Task: estimate the rev-vdW-DF2 result for Cl substituting for S (next to 3 W) in TaWS2Se2 (P3m1) (1 in 8).
Answer: density of states within about 0.4 eV of the Fermi level 0.411 states/eV per atom

Task: estimate the PBEsol result for trigonal ordered GaP0.5As0.5 (11-20) (P3m1) (film 3.9 angstroms in thickness).
Answer: electron affinity 3.84 eV

Q: What does PBE+D3(BJ) give for rhombohedral In2O3 (0001) (film 9.8 angstroms in thickness) (remark: doubtful: it includes the strain energy of another functional's geometry)?
A: The surface energy is 1.38 J/m².

Q: What does RPBE+D3 give for the (010) surface of Ga3PAs2 (Imm2) (17.8 Å film)?
A: The surface energy is 0.75 J/m².